Simulation summary

Within DFT-PBEsol, full-Heusler LiPd2Ge is found to have an atomic volume of 13.4 Å3/atom.
Within M08-HX, KRb3Cl4F4 (#38) ([001], [100] shear strain component = +3.6%) is found to have a computed energy band gap of 7.77 eV.
ZrAl2 (P6/mmm) was studied in DFT (LDA), where its atomic volume equals 17.3 Å3/atom.
Within DFT-PBEsol, ScHf3Zr2 (P-62m) is found to have a lowest optical phonon frequency at Γ (imaginary shown as negative) of 94.93 1/cm, a ρ_ab (phonon-limited, 300 K) of 36.73 micro-ohm cm, a c-axis electron-phonon resistivity at 300 K of 46.37 micro-ohm cm, a dimensionless electron–phonon coupling λ_el-ph of 0.347 and a mean free path of electrons at 300 K of 5.559 nm.
hexagonal Gd2O3 (#164) was studied in mBEEF, where its maximum atom-resolved spin moment equals 6.825 μB.
Cu2SiS3 (#36) was studied in rVV10 (remark: doubtful: it includes the strain energy of another functional's geometry), where its formation energy per atom equals -0.53 eV atom⁻¹.
Zr2TaSiC4 (#156) (biaxial ε_∥ = +3%, (11-20) plane) was studied in DFT (r2SCAN) (remark: without LO-TO splitting), where its ω_max(Γ) equals 704 1/cm.
Rb3LaI6 (#12) was studied in DD-RSH-CAM, where its computed energy band gap equals 6.06 eV.
Within DFT (r2SCAN), Sc3GaN4 (#139) (under 5 GPa pressure) is found to have a lowest optical phonon frequency at Γ (imaginary shown as negative) of 93.83 1/cm.
Ge2PtS6 (#12) was studied in rVV10, where its bulk modulus B_0 equals 44 GPa.
LaPd2Al (#166) was studied in DFT-PBEsol (remark: without LO-TO splitting), where its ω_max(Γ) equals 297 1/cm.
Within hybrid DFT (HSE06), Ba4O3F (#221) (remark: doubtful: it includes the strain energy of another functional's geometry) is found to have a formation energy per atom of -2.56 eV atom⁻¹.
LaIn (#63) was studied in LAK, where its D(E) averaged from about 0.2 eV below to about 0.2 eV above E_F equals 0.943 states/eV per atom and its average electron speed at the Fermi level equals 2.210 10⁵ m/s.
Within HSEsol, Cu3Au-type PdCu3 (remark: without LO-TO splitting) is found to have an ω_max(Γ) of 242 1/cm.
Within hybrid DFT (HSE06), RaMgPH (#156) (under biaxial strain of +1% in the (0001) plane, other dimensions fixed) is found to have a computed energy band gap of 2.65 eV.
Cd2Zn2SeTe3 (#160) was studied in PET-OMAD-S (machine-learned potential), where its G_Hill equals 17.82 GPa, its aggregate Young's modulus Y (VRH) equals 47.40 GPa, its second-order elastic constant C11 equals 74.08 GPa, its second-order elastic constant C12 equals 33.54 GPa, its second-order elastic constant C13 equals 29.92 GPa and its second-order elastic constant C33 equals 82.74 GPa.